Simulation summary

compound; space group; theory; K_0 [GPa]
LaSnF7; P21/c; r²SCAN; 39
tetragonal Tm4Mn4Sn7; I4/mmm; r²SCAN; 71
monoclinic Sc2TeSe2; C2/m; r²SCAN; 49
Ta3AlC2 MAX phase; -; r²SCAN; 238
orthorhombic cesium hypophosphite (CsH2PO2); Pnma; r²SCAN; 12
Sr2CoSi2O7; P-421m; r2SCAN+U; 96
monoclinic Gd2W4O15; P2_1/c; r2SCAN+U; 48
monoclinic YCuSn2; P2_1/m; r²SCAN; 74
CaAg2Te2; P-3m1; r²SCAN; 46
cubic radium fluoride (RaF2); Fm-3m; r2SCAN+rVV10; 59
tetragonal Sc7Mn6Ge8; I4/mmm; r²SCAN; 87
orthorhombic Hf2NbAl; Cmcm; r²SCAN; 127
Ti3GaC2; P63/mmc; r²SCAN; 173
Co9FeO20; P-1; r2SCAN+U+rVV10; 78
Li2BaSe2; I4/mmm; r²SCAN; 40
rhombohedral Mg2AlCr3S8; R-3m; r²SCAN; 88